DFT results

Q: What does DFT-PBEsol give for La4SnSe3 (I4/mmm)?
A: The lowest optical-branch frequency at the BZ center (negative for an imaginary mode) is 65.43 1/cm.

Task: estimate the PET-OMAD-S+D3(BJ) (machine-learned potential) result for Cd₃ZnS₃Te (P3m1).
Answer: lowest optical-branch frequency at the BZ center (negative for an imaginary mode) 22.90 1/cm